Computed values

ferroelectric orthorhombic HfO2, substitutional W impurity at the Hf site (W_Hf), charge +1, spin 1/2, about C1 symmetry, nucleus: O with 1 W at 1.93 Å and 2 Hf at 2.21 to 2.22 Å, 1.93 Å from the atom with the most spin | r²SCAN on HSE06 geometries (remark: the electron may be partly the host's own; in a test radical the isotropic part was over 25% off the all-electron value) | ¹⁷O A_iso: -5.31 MHz | ¹⁷O anisotropic HFCC A_aniso (A∥ = A_iso + 2A_aniso): -9.33 MHz
sapphire (Al2O3), substitutional Os impurity at the Al site (Os_Al), charge +3, spin 1, about C1 symmetry, nucleus: O with 1 Os at 1.83 Å and 3 Al at 1.93 to 2.17 Å, 1.83 Å from the atom with the most spin | HSE06 | ¹⁷O A_iso: -2.57 MHz | ¹⁷O anisotropic HFCC A_aniso (A∥ = A_iso + 2A_aniso): -9.03 MHz | ∫(ρ↑ − ρ↓) dV over the atom's Voronoi cell: 0.092 electrons | s-orbital spin population in the atom's PAW sphere: 0.001 electrons | l = 1 component of the spin population in the atom's PAW sphere: 0.059 electrons
HfZrO4 (#7), Al-Ta pair (Al_Zr–Ta_Hf), polar orthorhombic phase, Hf and Zr in alternate (001) planes, charge +1, spin 1/2, about C1 symmetry, nucleus: O with 1 Al at 1.98 Å, 1 Zr at 2.04 Å and 1 Hf at 2.15 Å, 2.43 Å from the atom with the most spin | r²SCAN on HSE06 geometries (remark: a lower, rearranged state exists; in a test radical the isotropic part was over 25% off the all-electron value) | ¹⁷O A_iso: -32.0 MHz | ¹⁷O anisotropic HFCC A_aniso (A∥ = A_iso + 2A_aniso): -25.5 MHz
cubic Y2O3, Ge-vacancy pair (Ge_Y–V_O), charge -2, spin 1/2, on the Y site with 6 O at a mean 2.28 Å, about C1 symmetry, nucleus: O with 4 Y at 2.19 to 2.32 Å, 3.43 Å from the atom with the most spin | PBEsol on HSE06 geometries | ¹⁷O A_iso: -9.07 MHz | ¹⁷O anisotropic HFCC A_aniso (A∥ = A_iso + 2A_aniso): -2.34 MHz | ¹⁷O CQ: -0.84 MHz | ∫(ρ↑ − ρ↓) dV over the atom's Voronoi cell: 0.033 electrons
monoclinic ZrO2 (#14), Mg-Ti pair (Mg_Zr–Ti_Zr), charge -1, spin 1/2, about C1 symmetry, nucleus: O with 2 Zr at 2.01 to 2.04 Å and 1 Mg at 2.10 Å, 2.71 Å from the atom with the most spin | PBEsol on HSE06 geometries (remark: this charge is never the stable one) | ¹⁷O A_iso: -6.37 MHz | ¹⁷O anisotropic HFCC A_aniso (A∥ = A_iso + 2A_aniso): -14.0 MHz | ¹⁷O CQ: 1.44 MHz | ∫(ρ↑ − ρ↓) dV over the atom's Voronoi cell: 0.091 electrons
alpha-quartz SiO2 (#154), Mg-Li pair (Mg_Si–Li_i), charge 0, spin 1/2, about C1 symmetry, nucleus: O with 2 Si at 1.59 to 1.63 Å, 2.53 Å from the atom with the most spin | HSE06 | ¹⁷O A_iso: -1.72 MHz | ¹⁷O anisotropic HFCC A_aniso (A∥ = A_iso + 2A_aniso): -8.48 MHz | ¹⁷O CQ: -5.10 MHz | asymmetry parameter of the electric-field-gradient (EFG) tensor: 0.29 | ∫(ρ↑ − ρ↓) dV over the atom's Voronoi cell: 0.043 electrons | s-orbital spin population in the atom's PAW sphere: 0.001 electrons
AlN, O-Si pair (O_N–Si_Al), charge +1, spin 1/2, about Cs symmetry, nucleus: O with 3 Al at 1.82 Å, part of the defect, 2.6 Å from the atom with the most spin | PBEsol on HSE06 geometries (remark: this charge is never the stable one) | ¹⁷O A_iso: -149 MHz | ¹⁷O anisotropic HFCC A_aniso (A∥ = A_iso + 2A_aniso): -18.9 MHz | ¹⁷O CQ: 2.62 MHz | ∫(ρ↑ − ρ↓) dV over the atom's Voronoi cell: 0.157 electrons
beta-Ga2O3 (C2/m), N on O's site next to Zn on Ga's site, charge +3, spin 1/2, on the Ga site with 4 O at a mean 1.84 Å and the O site with 3 Ga at a mean 1.91 Å, about Cs symmetry, nucleus: O with 3 Ga at 1.81 to 1.95 Å, 3.04 Å from the atom with the most spin | r²SCAN on HSE06 geometries (remark: in a test radical the isotropic part was over 25% off the all-electron value) | ¹⁷O A_iso: -5.02 MHz | ¹⁷O anisotropic HFCC A_aniso (A∥ = A_iso + 2A_aniso): -1.93 MHz
bixbyite In2O3 (Ia-3), N on O's site next to Zn on In's site, charge +1, spin 1/2, on the In site with 6 O at a mean 2.19 Å, about C1 symmetry, nucleus: O with 4 In at 2.14 to 2.24 Å, 2.73 Å from the atom with the most spin | HSE06 | ¹⁷O A_iso: -16.1 MHz | ¹⁷O anisotropic HFCC A_aniso (A∥ = A_iso + 2A_aniso): -6.00 MHz | ¹⁷O CQ: 1.71 MHz | asymmetry parameter of the electric-field-gradient (EFG) tensor: 0.22 | ∫(ρ↑ − ρ↓) dV over the atom's Voronoi cell: 0.034 electrons | s-orbital spin population in the atom's PAW sphere: 0.002 electrons
rutile GeO2, substitutional Ni impurity at the Ge site (Ni_Ge), charge -1, spin 1/2, about D2h symmetry, nucleus: O with 3 Ge at 1.86 to 1.89 Å, 4.38 Å from the atom with the most spin, mean of 2 alike | HSE06 | ¹⁷O A_iso: -9.17 MHz | ¹⁷O anisotropic HFCC A_aniso (A∥ = A_iso + 2A_aniso): -1.13 MHz | ¹⁷O CQ: 7.80 MHz | asymmetry parameter of the electric-field-gradient (EFG) tensor: 0.12 | ∫(ρ↑ − ρ↓) dV over the atom's Voronoi cell: 0.006 electrons | s-orbital spin population in the atom's PAW sphere: 0.001 electrons
zircon-type HfSiO4, substitutional Sb impurity at the Hf site (Sb_Hf), charge -2, spin 1/2, about D2d symmetry, nucleus: O with 1 Si at 1.61 Å and 1 Hf at 2.03 Å, 2.64 Å from the atom with the most spin, mean of 4 alike | HSE06 (remark: this charge is never the stable one) | ¹⁷O A_iso: -93.0 MHz | ¹⁷O anisotropic HFCC A_aniso (A∥ = A_iso + 2A_aniso): -8.73 MHz | ¹⁷O CQ: -4.00 MHz | asymmetry parameter of the electric-field-gradient (EFG) tensor: 0.14 | ∫(ρ↑ − ρ↓) dV over the atom's Voronoi cell: 0.081 electrons | s-orbital spin population in the atom's PAW sphere: 0.010 electrons
anatase TiO2 (I41/amd), Al on Ti's site next to interstitial H, charge +1, spin 1/2, about Cs symmetry, nucleus: O with 1 Al at 1.92 Å and 2 Ti at 2.08 to 2.35 Å, with the most spin | r²SCAN on HSE06 geometries (remark: a lower, rearranged state exists; in a test radical the isotropic part was over 25% off the all-electron value) | ¹⁷O A_iso: -100 MHz | ¹⁷O anisotropic HFCC A_aniso (A∥ = A_iso + 2A_aniso): -122 MHz
cassiterite (SnO2), In-H pair (In_Sn–H_i), charge +1, spin 1/2, about C1 symmetry, nucleus: O with 2 Sn at 2.17 to 2.18 Å and 1 In at 2.30 Å, with the most spin | PBEsol on HSE06 geometries | ¹⁷O A_iso: -16.5 MHz | ¹⁷O anisotropic HFCC A_aniso (A∥ = A_iso + 2A_aniso): -62.4 MHz | ¹⁷O CQ: -2.69 MHz | ∫(ρ↑ − ρ↓) dV over the atom's Voronoi cell: 0.440 electrons
MgO, Ga-Sc pair (Ga_Mg–Sc_Mg), charge -1, spin 1/2, about C2v symmetry, nucleus: O with 5 Mg at 2.07 to 2.12 Å and 1 Sc at 2.32 Å, 2.32 Å from the atom with the most spin, mean of 2 alike | HSE06 | ¹⁷O A_iso: 1.10 MHz | ¹⁷O anisotropic HFCC A_aniso (A∥ = A_iso + 2A_aniso): -0.83 MHz | ¹⁷O CQ: 0.36 MHz | asymmetry parameter of the electric-field-gradient (EFG) tensor: 0.04 | ∫(ρ↑ − ρ↓) dV over the atom's Voronoi cell: 0.010 electrons
hexagonal La2O3 (P-3m1), N on O's site next to N on O's site, charge +1, spin 1/2, on the O site with 6 La at a mean 2.73 Å and the O site with 4 La at a mean 2.39 Å, about Cs symmetry, nucleus: O with 4 La at 2.36 to 2.46 Å, 4.8 Å from the atom with the most spin | HSE06 (remark: this charge is never the stable one) | ¹⁷O A_iso: -3.23 MHz | ¹⁷O anisotropic HFCC A_aniso (A∥ = A_iso + 2A_aniso): -0.84 MHz | ¹⁷O CQ: -0.46 MHz | asymmetry parameter of the electric-field-gradient (EFG) tensor: 0.27 | ∫(ρ↑ − ρ↓) dV over the atom's Voronoi cell: 0.005 electrons | l = 1 component of the spin population in the atom's PAW sphere: 0.004 electrons
sinoite (Si2N2O), F-O pair (F_O–O_N), charge +1, spin 1/2, about C1 symmetry, nucleus: O with 3 Si at 1.72 to 1.86 Å, part of the defect, 1.86 Å from the atom with the most spin | r²SCAN on HSE06 geometries (remark: this charge is never the stable one; in a test radical the isotropic part was over 25% off the all-electron value) | ¹⁷O A_iso: -169 MHz | ¹⁷O anisotropic HFCC A_aniso (A∥ = A_iso + 2A_aniso): -13.6 MHz